DFT results

Crystal & Case & Theory & Remark & Result \\
\hline
wurtzite AlN with Mg on 16.7% of the cation sites and Ta on 8.33% of the cation sites & (0001) film at +3% biaxial strain, one quasi-random Al36Mg8Ta4N48 cell & r²SCAN+rVV10 & - & effective coordination number of Al 3.9; mean bond length of Al 1.917 Å; effective coordination number of Mg 4.0; mean bond length of Mg 2.082 Å; effective coordination number of Ta 3.9; mean bond length of Ta 1.960 Å \\
wurtzite-structure AlN containing 25 at.% zinc and 25 at.% germanium relative to total cations & stress-free, one quasi-random Al24Zn12Ge12N48 cell & r²SCAN+rVV10 & - & effective coordination number of Al 3.9; mean bond length of Al 1.887 Å; effective coordination number of Zn 3.9; mean bond length of Zn 2.012 Å; effective coordination number of Ge 3.8; mean bond length of Ge 1.865 Å \\
La-doped layered hexagonal Al$_{0.83}$Sc$_{0.17}$N (2.08% of cation sites, layers held flat) & stress-free, one quasi-random Al39Sc8LaN48 cell & r²SCAN+rVV10 & - & effective coordination number of Al 4.5; mean bond length of Al 1.965 Å; effective coordination number of La 4.9; mean bond length of La 2.281 Å; effective coordination number of Sc 4.8; mean bond length of Sc 2.093 Å \\
monoclinic (P21/c) HfO2 with Al on 6.25% of the cation sites and compensating vacancies on 1.56% of the O sites & clamped to the polar phase's (111) plane at -2% biaxial strain, in its own lowest orientation, one quasi-random Hf30Al2O63 cell & r²SCAN+rVV10 & the monoclinic phase is strongly distorted & effective coordination number of Al 5.0; mean bond length of Al 1.896 Å; effective coordination number of Hf 6.3; mean bond length of Hf 2.103 Å; effective coordination number of O 3.2; mean bond length of O 2.091 Å \\
yttrium-doped bulk AlN in the graphite-like hexagonal phase (sheets held planar, 16.7% doping on a cation basis, dopants filling neighboring sheets one by one) & stress-free, Al40Y8N48 cell & r²SCAN+rVV10 & - & effective coordination number of Al 4.5; mean bond length of Al 1.983 Å; effective coordination number of Y 4.6; mean bond length of Y 2.154 Å; effective coordination number of N 4.4; mean bond length of N 2.000 Å \\
monoclinic (P21/c) ZrO$_{2}$ with Al on 3.12% and Ga on 3.12% of cation sites and compensating vacancies on 1.56% of O sites & stress-free, one quasi-random Zr30AlGaO63 cell & r²SCAN+rVV10 & - & effective coordination number of Al 5.6; mean bond length of Al 1.952 Å; effective coordination number of Zr 6.5; mean bond length of Zr 2.133 Å; effective coordination number of Ga 4.6; mean bond length of Ga 1.955 Å \\
wz-Al$_{0.75}$Sc$_{0.25}$N with a cation-site Lu concentration of 4.17% & stress-free, one quasi-random Al34Sc12Lu2N48 cell & r²SCAN+rVV10 & - & effective coordination number of Al 4.0; mean bond length of Al 1.904 Å; effective coordination number of Sc 4.0; mean bond length of Sc 2.078 Å; effective coordination number of Lu 4.0; mean bond length of Lu 2.149 Å \\
P42/nmc-phase HfO$_{2}$ with 6.25% Al and 3.12% Ti cation substitution, compensated by vacancies on 1.56% of the O sites & stress-free, one quasi-random Hf29Al2TiO63 cell & r²SCAN+rVV10 & the tetragonal cell is distorted, and is tetragonal only on average & effective coordination number of Al 4.1; mean bond length of Al 1.795 Å; effective coordination number of Hf 6.6; mean bond length of Hf 2.129 Å; effective coordination number of Ti 5.1; mean bond length of Ti 1.922 Å \\
zb-AlN:Zn,Ti with Zn on 25% and Ti on 25% of cation sites & stress-free, one quasi-random Al24Zn12Ti12N48 cell & r²SCAN+rVV10 & - & effective coordination number of Al 3.9; mean bond length of Al 1.892 Å; effective coordination number of Ti 3.9; mean bond length of Ti 1.919 Å; effective coordination number of Zn 3.9; mean bond length of Zn 2.022 Å \\
wz-Al$_{0.83}$Sc$_{0.17}$N with a cation-site In concentration of 8.33% & stress-free, one quasi-random Al36Sc8In4N48 cell & r²SCAN+rVV10 & - & effective coordination number of Al 4.0; mean bond length of Al 1.903 Å; effective coordination number of In 4.0; mean bond length of In 2.115 Å; effective coordination number of Sc 4.0; mean bond length of Sc 2.069 Å \\
layered hexagonal (held flat) AlN with Be on 12.5% of the cation sites and Si on 12.5% of the cation sites & stress-free, one quasi-random Al36Be6Si6N48 cell & r²SCAN+rVV10 & - & effective coordination number of Al 4.5; mean bond length of Al 1.928 Å; effective coordination number of Si 4.3; mean bond length of Si 1.808 Å; effective coordination number of Be 3.4; mean bond length of Be 1.798 Å \\
layered hexagonal (held flat) AlN with Ca on 4.17% of the cation sites and Hf on 4.17% of the cation sites & stress-free, one quasi-random Al44Ca2Hf2N48 cell & r²SCAN+rVV10 & - & effective coordination number of Al 4.6; mean bond length of Al 1.954 Å; effective coordination number of Ca 5.0; mean bond length of Ca 2.210 Å; effective coordination number of Hf 4.9; mean bond length of Hf 2.082 Å \\